First-principles data

Crystal	System	Theory	Remark	Ni 2p3/2 binding energy (referenced to the Fermi level, calibrated to one measured line) [eV]
adsorbate-free Ni(111)	surface Ni atom (bonded to H and 9 Ni, and to C of the adsorbate; level with the adsorbate-free surface's top heavy atom; one of 2 alike) beside the adsorbed product of the step ZnEt2 → ZnEt* + Et*, θ = 1.20 nm⁻²	PBEsol ΔSCF on r2SCAN+rVV10 geometries	its lab check passed, but had no case like this; its calibration, in a metal, may not carry over; the product may have lower forms; about the mean of a spin-split line	851.94